Computed values

monoclinic InSi₃C₃N (Pm, monoclinic) by LDA (remark: doubtful: it includes the strain energy of another functional's geometry) => E_form -0.2 eV atom⁻¹
tetragonal MgCd₂S₃ (I4̄m2, tetragonal), uniaxial [001] strain of +0.5% by r²SCAN => atomic volume 24 Å³/atom
trigonal Sn₂GePb₉ (P3m1, trigonal) by HSE => atomic volume 39 Å³/atom
Ca4Nb2O9 (P63/m) by r²SCAN (remark: without LO-TO splitting) => highest phonon wavenumber at q = 0 (without LO–TO splitting) 811 cm⁻¹
trigonal Fe₃As₂ (P3̄m1, trigonal) by SevenNet-0 (machine-learned potential) (remark: without LO-TO splitting) => highest phonon wavenumber at q = 0 (without LO–TO splitting) 260 cm⁻¹
hexagonal Ni₃In₂Sn (P6/mmm, hexagonal) by LDA => computed bandgap energy 0.0 eV
orthorhombic CoCuPd₈ (Cmmm, orthorhombic), P = 9 GPa by GGA-PBEsol => lowest optical phonon frequency at Γ (imaginary shown as negative) 96.62 cm⁻¹
monoclinic Co₂SbAsSe₂ (P2₁, monoclinic), fixed Co₂SbAsS₂ cell by GGA-PBEsol => lowest optical phonon frequency at Γ (imaginary shown as negative) 115.1 cm⁻¹
Ba2CoAuN (P4/mmm), at 1.5 GPa by r²SCAN => cell length a 5.701 Å, unit cell dimension c 3.518 Å, density 7.909 g/cm^3, mean NN distance 2.514 Å, distance from cobalt to the closest atom in its first coordination shell 1.759 Å, longest Co–neighbour distance in the first coordination sphere 1.759 Å
hexagonal CrCo₅ (P6̄2m, hexagonal) by SevenNet-l3i5 (machine-learned potential) => lowest optical phonon frequency at Γ (imaginary shown as negative) 155.4 cm⁻¹
rhombohedral NaRhTe₂ (R3̄m, rhombohedral) by LDA => bulk modulus B_0 48 GPa
trigonal HfZr₃Ti₂N₆ (P3̄m1, trigonal) by N12 => computed bandgap energy 0.0 eV
orthorhombic Pb₂SeTe (Pmm2, orthorhombic), uniaxial [010] strain of +0.8% by GGA-PBEsol => atomic volume 31 Å³/atom
tetragonal MoSbBi (I4/mmm, tetragonal) by r2SCAN+rVV10 => D(E) averaged from about 0.2 eV below to about 0.2 eV above E_F 0.505 states/eV per atom
rhombohedral MgSnSe₂ (R3̄m, rhombohedral) by evGW@r2SCAN => computed bandgap energy 0.7 eV
CdHg2ZnS4 (Cm), -1.5% uniaxial strain along [100], other dimensions held by HSE => computed bandgap energy 1.4 eV
monoclinic NbZr₂S₃Te₃ (Cm, monoclinic) by rVV10 => bulk modulus B_0 34 GPa
trigonal CsKAsH (P3m1, trigonal), fixed CsKPH cell by HSE => computed bandgap energy 1.6 eV
Sr2HfSe4 (Pbam) by GGA-PBEsol => lowest optical phonon frequency at Γ (imaginary shown as negative) 13.63 cm⁻¹
Sr2AgSb (R-3m) by HSE => computed smallest direct gap 0.360 eV
orthorhombic Mo₄Pt₃Ir (Cmm2, orthorhombic) by sX-LDA => D(E) averaged from about 0.2 eV below to about 0.2 eV above E_F 0.451 states/eV per atom
monoclinic Ag₂Ga₂SSe₃ (C2, monoclinic), biaxially strained by +1.6% in the (001) plane by GGA-PBEsol => lowest optical phonon frequency at Γ (imaginary shown as negative) 29.28 cm⁻¹
hexagonal CGSe (P6₃/mmc, hexagonal) by GGA-PBEsol => second-order elastic constant C33 234.9 GPa, second-order elastic constant C44 1.30 GPa, ν_H 0.405
AgCu (Pm-3m), on the lattice of PdCu by HISS => computed bandgap energy 0.0 eV
tetragonal Ti₂Zn₂NiCuAl₂ (P4̄m2, tetragonal) by GGA-PBEsol => bulk modulus B_0 140 GPa
cubic Hf₃Te (Pm3̄n, cubic) by GGA-PBEsol => E_form -0.2 eV atom⁻¹
orthorhombic SrPtZn₂Ga (Imm2, orthorhombic) by OFR2 => D(E) averaged from about 0.2 eV below to about 0.2 eV above E_F 0.441 states/eV per atom
rhombohedral BaCaPCl (R3m, rhombohedral) by GGA-PBEsol => second-order elastic constant C13 21.90 GPa, second-order elastic constant C33 47.21 GPa, second-order elastic constant C44 16.11 GPa, ν_H 0.288, longitudinal acoustic velocity (polycrystalline average) 4.003 km s⁻¹, polycrystalline shear wave velocity 2.184 km s⁻¹
cubic Rb₃TeH (Pm3̄m, cubic), fixed K₃TeH cell by RS-DDH => computed bandgap energy 4.3 eV
ScYS3 (R3c) by PET-OMat-S (machine-learned potential) => lowest optical phonon frequency at Γ (imaginary shown as negative) 96.25 cm⁻¹
rhombohedral FrRb₂Ag₃Sb₂ (R3̄m, rhombohedral) by r²SCAN (remark: without LO-TO splitting) => highest phonon wavenumber at q = 0 (without LO–TO splitting) 196 cm⁻¹
monoclinic Y₅GaN₆ (P2/m, monoclinic) by GGA-PBEsol => E_form -1.5 eV atom⁻¹